When interstitial manganese in diamond (C) is calculated with r2SCAN with HSE06 band edges (remark: a lower state may be missing; less sure for a partly filled d or f shell; the host's gap may be too narrow), the transition level above valence band (+1/0) is 1.92 eV, the transition level below conduction band (+1/0) is 3.38 eV, the transition level above valence band (0/-1) is 3.49 eV and the transition level below conduction band (0/-1) is 1.81 eV.
We ran HSE06+rVV10 on r2SCAN+rVV10 geometries on one Ni atom on free-standing monolayer 1H-MoS2 with one S vacancy in the upper face, at 6% biaxial tension (remark: the same calculation in r2SCAN+rVV10 missed its lab check) and found that its binding energy (at its deepest site, against the free atom, positive if bound) is 3.38 eV, its energy relative to the free atom (at the transition state for passing through) is -3.26 eV, its energy relative to an adatom on the pristine sheet (at its deepest site) is -0.80 eV and its energy relative to an adatom on the pristine sheet (at the transition state for passing through) is -0.67 eV.
When wurtzite AlN alloyed with Cr at 16.7% of the cation sites (stress-free, one quasi-random Al40Cr8N48 cell) is calculated with r2SCAN+rVV10 (remark: the gap is narrow, which makes responses unsure), the mean Born effective charge of Al (perpendicular to c) is 2.68 e, the mean Born effective charge of Al (along c) is 2.75 e, the mean Born effective charge of Cr (perpendicular to c) is 2.06 e, the mean Born effective charge of Cr (along c) is 1.94 e, the mean Born effective charge of N (perpendicular to c) is -2.58 e and the mean Born effective charge of N (along c) is -2.62 e.
We ran B2GP-PLYP-D3(BJ)//ωB97X-D3(BJ) on the gas-phase dissociative electron attachment e⁻ + guan → (CH3)2CHNCNCH(CH3)2⁻ + NMe2 (parent molecule: the neutral radical of the N,N'-diisopropyl-2-dimethylamidoguanidinato ligand) (remark: not checked against measurements) and found that its thermochemical threshold energy at 0 K is 1.06 eV.
We ran LAK on antiperovskite La3AlC (r2SCAN structure) and found that its ballistic conductance per area (across the (001) plane) is 0.169 ×10¹⁵ S/m², its ballistic conductance per area (across the (110) plane) is 0.165 ×10¹⁵ S/m² and its ballistic conductance per area (across the (111) plane) is 0.168 ×10¹⁵ S/m².
We ran ωB97M-V//ωB97X-D3(BJ) on the gas-phase dissociation InMeBr2⁺ → InMeBr⁺ + Br (remark: not checked against measurements) and found that its dissociation energy at 0 K is 0.66 eV.
When a Ga atom (bonded to 4 O; 3.46 Å from the defect) at interstitial H (charge -1; as H on metal; nearest metals Zn at 1.5 Å, Ga at 2.1 Å, In at 2.6 Å, In at 3.2 Å and Ga at 3.5 Å) in a-InGaZnO (In:Ga:Zn = 2:1:1) is calculated with r2SCAN (remark: such values missed their lab check; a learned potential made the glass; usually not the lowest form at this charge), the quadrupole coupling C_Q of ⁷¹Ga is 34.5 MHz and the field-gradient asymmetry η is 0.05.
When isopropanol adsorbed on amorphous Si3N4 with 4.3 NH2 and 4.3 NH per nm² (1.16 nm² cell) is calculated with r2SCAN+rVV10 (remark: one patch of a glass that a learned potential made; the slab has a lower form), the change in the cell's dipole moment on adsorption (positive if its positive end points outward) is -0.08 e Å, the zero-point correction to the adsorption energy is 0.05 eV and the harmonic entropy of adsorption (250 °C, 1 bar) is -165 J/(mol K).
We ran LDA on (La, Al) co-substituted perovskite SrTiO3 (1 La on Sr sites and 1 Al on Ti sites per 4 formula units) (lowest arrangement found, (001) film at -2% biaxial strain, space group P2, pseudocubic axes a ≤ b, single domain at 0 K and fixed strain) (remark: the same calculation in r2SCAN+rVV10 missed its lab check; for one orientation of the dopants; omits the quantum motion that keeps real SrTiO3 non-polar) and found that its mean static permittivity is 63.2, its static permittivity normal to the film is 68.4, its static permittivity along a is 50.2, its static permittivity along b is 71.1 and its static permittivity along c is 68.4.
We ran RPBE-D3//r2SCAN+rVV10 on NF3 adsorbed on hydroxylated monoclinic ZrO2(-111), with 4.5 bridging OH per nm² (coverage 0.75 per nm², intact) (remark: not checked against measurements; at best metastable, as a reacted form is lower in r2SCAN+rVV10) and found that its adsorption energy (negative if bound) is -0.19 eV.
When a Ga atom (bonded to 4 O at 1.83 to 1.92 Å) in amorphous InGaZnO4 (cooled at 3 K/ps) (defect-free, quenched sample 8) is calculated with LAK on r2SCAN geometries (remark: such values missed their lab check; a learned potential made the glass), the quadrupole coupling C_Q of ⁷¹Ga is 13.2 MHz.
When the decomposition of adsorbed NH2 to adsorbed NH and adsorbed H on the nitrogen-terminated (10-11) face of ε-TaN is calculated with r2SCAN+rVV10//rev-vdW-DF2 (remark: the same calculation in rev-vdW-DF2 missed its lab check), the activation barrier from the adsorbed reactant is 1.03 eV.